Calculated properties

According to PBE0, a niobium–vacancy defect pair (NbHf–VO) in m-hafnium oxide has a transition level ε(3+/2+) measured from the VBM of 3.43 eV, a transition level ε(2+/+) measured from the VBM of 3.89 eV, a transition level ε(+/0) measured from the VBM of 4.26 eV, a transition level ε(0/-) measured from the VBM of 4.99 eV, a transition level ε(-/2-) measured from the VBM of 5.78 eV and a transition level ε(2-/3-) measured from the VBM of 5.91 eV.

According to r²SCAN, the (110) face of In4GeS4 in Pa-3 (top layer half a layer of In2Ge2S2, then In) has a surface energy σ of 0.66 J/m2.

According to r2SCAN+rVV10 with HSE06 band edges, a tellurium antisite on the cadmium site (TeCd) in cadmium telluride in P6_422 has an unpaired-electron count n_unp at a net charge of +2 of 0.00, an unpaired-electron count n_unp at a net charge of +1 of 1, an unpaired-electron count n_unp at a net charge of 0 of 0.00 and an unpaired-electron count n_unp at a net charge of -1 of 1.

According to r2SCAN with HSE06 band edges, an arsenic antisite on the indium site (AsIn) in InAl3As4 in P-43m (growth conditions giving the lowest defect formation energy) has a formation energy at the VBM for charge state +2 of -0.21 eV, a formation energy at the VBM for charge state +1 of 0.37 eV, a formation energy at the VBM for charge state 0 of 1.42 eV, a formation energy at the VBM for charge state -1 of 3.55 eV and a formation energy at the VBM for charge state -2 of 5.74 eV.

At the HSE06 level, a cobalt-for-titanium substitution (CoTi) in Ca4TiN4 in P-1 shows a transition level ε(2+/+) measured from the VBM of 0.07 eV, a transition level ε(2+/+) measured down from the CBM of 2.41 eV, a transition level ε(+/0) measured from the VBM of 0.66 eV, a transition level ε(+/0) measured down from the CBM of 1.82 eV, a transition level ε(0/-) measured from the VBM of 1.35 eV and a transition level ε(0/-) measured down from the CBM of 1.14 eV.

At the r²SCAN level, the (11-21) face of LiSmGe in P-62m (top layer half a layer of Li, then 2 Ge and, on the other side, top layer half a layer of Li, then Ge) shows an average surface energy of 1.09 J/m2 and an azimuthally averaged mean surface stress (tensile > 0) of 0.2 N/m.

At the r2SCAN+rVV10 with HSE06 band edges level, an indium self-interstitial (In_i) in In3AsSe6 in P-1 (remark: further charges may be stable) shows an emission bandwidth at 300 K for hole capture by a center of charge +2 of 0.33 eV.

At the r²SCAN level, the (110) surface of FeBe5 in F-43m (ending in half a plane of Be over FeBe3) shows a surface energy σ of 2.30 J/m2.

According to r²SCAN, the (001) face of distrontium iridium tetroxide in I4/mmm (top layer O, then Sr) has a surface energy σ of 0.80 J/m2.

According to r2SCAN+rVV10, the (100) face of ZnMnAl4Se8 in P-4 (top layer Se, then Se (out of 3 Se) and ZnAl2, from the bulk band edges) has an E_vac − E_CBM of 4.33 eV.

At the r2SCAN+rVV10 with HSE06 band edges level, N on S's site in Mg2Cd3TeS4 in I-4m2 (site 4f at 0 0.5 0.64) (remark: further charges may be stable) shows a transition level ε(0/-) measured from the VBM of 0.40 eV and a transition level ε(0/-) measured down from the CBM of 1.37 eV.

At the r2SCAN+U level, the (110) face of Ruddlesden-Popper Sr2MnO4 (top layer half a layer of O, then Sr2MnO2) shows an E − E_VBM of occupied surface states of 0.43 eV and a half the trace of the surface stress tensor (tensile positive) of 0.5 N/m.

According to r²SCAN, the (010) surface of monoclinic Cu2SiS3 in Cc (ending in S over CuSiS) has a surface energy σ of 0.50 J/m2.

According to r²SCAN, the (001) face of Pt2RhSb in P4/mmm (top layer half a layer of RhSb, then 2 Pt) has a workfunction of 4.20 eV.

According to r2SCAN+rVV10, the (100) face of Ba3GaSb3 in Pnma (top layer 3 Ba (out of Ba3Sb3), then 3 Sb (out of Ba3Sb3), 2 Ga, Ba3Sb3, Ba3Sb3, 2 Ga, Ba3Sb3, Ba3Sb3 and 2 Ga) has a surface energy σ of 0.55 J/m2.

According to HSE06, Li on Ca's site in scheelite-type CaMoO4 in I41/a has a transition level ε(+/-) measured from the VBM of 1.07 eV and a transition level ε(+/-) measured down from the CBM of 3.99 eV.

At the r²SCAN level, the (001) face of LiSi2B in P4_2/nmc (top layer Li, then Si) shows an outward displacement of the outermost Li atoms relative to the slab centre of 0.08 Å.

According to r2SCAN with HSE06 band edges, a phosphorus-for-carbon substitution (PC) in calcium carbide in I4/mmm (growth conditions giving the lowest defect formation energy) has an E_form (EF at midgap) of 2.69 eV.

According to r²SCAN, the (10-10) face of PrPdPb in P-62m (top layer Pr, then Pd) has a surface energy σ of 1.09 J/m2.

As measured, PdF2 (phase not stated) has a cohesive energy of 3.46 eV per atom (heats of formation) and a density of 5.8 g/cm³ (293 K). At the r²SCAN level, palladium(II) fluoride in Pa-3 shows an E_hull of 0.0 meV per atom, a cohesion energy of 3.37 eV atom⁻¹ and a mass density of 6.33 g/cc.

According to r2SCAN with HSE06 band edges, Se on S's site in Cu2Ga2SeS3 in C2 (site 4c at 0.25 0.24 0.25, in the growth that favours it most) has an E_form (EF at midgap) of 0.03 eV.

At the r²SCAN level, the (01-12) surface of SrRu2O8 in R-3 (ending in O over O, Ru, O, O and Sr) shows a half the trace of the surface stress tensor (tensile positive) of -0.1 N/m.

According to r2SCAN with HSE06 band edges, a magnesium antisite on the gallium site (MgGa) in MgGaF5 in C222_1 (remark: further charges may be stable) has a zero-phonon energy for electron capture at a centre of charge 0 of 4.94 eV, a relaxation energy E_rel (electron capture, initial charge 0) of 1.93 eV, a mean phonon energy ħω for electron capture at q = 0 of 49 meV, a S (Huang–Rhys, lower bound) for e⁻ capture at q = 0 of 39.7, a classical electron capture barrier for charge state 0 of 1.17 eV and a luminescence peak if a centre of charge 0 captures an electron radiatively of 3.01 eV.

According to HSE06, a vacant copper site (VCu) in BaCu2O2 in I4_1/amd (remark: further charges may be stable) has a transition level ε(0/-) measured from the VBM of 0.48 eV and a transition level ε(0/-) measured down from the CBM of 2.10 eV.